amorphous-phase InGaZnO4, O atom (bonded to 3 Ga; 3.33 Å from the defect) at an O vacancy (charge +2; the missing O was bonded to 2 In and 1 Zn; nearest metals Zn at 2.0 Å, In at 2.1 Å, In at 2.3 Å, Zn at 2.7 Å and Zn at 3.1 Å) | r²SCAN (remark: such values missed their lab check; a learned potential made the glass) | C_Q (e²qQ/h) of ¹⁷O: 4.58 MHz | quadrupole asymmetry parameter η: 0.40